Computed values

| Compound | Space group | System | Theory | Remark | Result |
|---|---|---|---|---|---|
| Cu<sub>2</sub>SiS<sub>3</sub> | Cmc2<sub>1</sub>, #36 | - | HSE06 | - | effective mass of electrons 0.55 mₑ |
| Ti2V2C3 | C2/m | - | LDA | - | calculated electronic band gap 0.0 eV |
| Cd<sub>3</sub>PbS<sub>3</sub>Se | Cm, #8 | neutral vacant Se site (site 2 of 2), 32-atom cell, μ<sub>i</sub> = μ<sub>i</sub>(pure element) | PBEsol | - | formation energy 2.0 eV |
| CuLaO<sub>3</sub>(100) slab | Pbcm, #57 | t<sub>film</sub> = 8.0 Å | vdW-DF-C09 | doubtful: it includes the strain energy of another functional's geometry | surface energy 1.1 J m⁻² |
| Cu<sub>4</sub>Ru<sub>2</sub>La<sub>3</sub>(001) slab | C2/m, #12 | t<sub>film</sub> = 8.0 Å | optB88-vdW | - | workfunction 3.7 eV |
| Al<sub>2</sub>SrGe<sub>2</sub>O<sub>8</sub> | P-3, #147 | - | PBEsol | - | polycrystalline shear modulus in the Voigt-Reuss-Hill approximation 34.05 GPa; E<sub>Hill</sub> 90.63 GPa; stiffness matrix element C11 152.8 GPa; stiffness matrix element C12 78.50 GPa; stiffness matrix element C13 55.52 GPa; stiffness matrix element C33 127.2 GPa |
| Mo<sub>8</sub>CP<sub>3</sub> | P422, #89 | - | r2SCAN | - | volume 14 Å3/atom |
| AlZn<sub>3</sub>Ca<sub>2</sub> | Cm, #8 | Ag substituting for Zn (site 1 of 3), x_Ag = 8.33% | r2SCAN | - | N(E) within ~0.4 eV of E<sub>F</sub> 0.450 states/eV per atom |
| GaTa<sub>3</sub>C<sub>2</sub> | P6<sub>3</sub>/mmc, #194 | neutral vacant Ta site (3-fold site), 48-atom supercell | HISS | - | N(E) within ~0.4 eV of E<sub>F</sub> 0.180 states/eV per atom |
| SnIrMnTi(110) slab | F-43m, #216 | t<sub>film</sub> = 4.4 Å | PBEsol | doubtful | workfunction 4.4 eV |
| Zn<sub>4</sub>Ca<sub>3</sub> | Immm, #71 | - | PBEsol | - | bulk modulus B 37 GPa |
| Au5GaSn4 | P1 | - | r2SCAN+SOC | - | N(E) within ~0.4 eV of E<sub>F</sub> 0.381 states/eV per atom |